Simulation summary

Crystal; Space group; Functional; Fermi-level density of states [per eV per atom]
Rb₂TlCdBr₆; P2₁/c, monoclinic; r2SCAN+rVV10; 0.26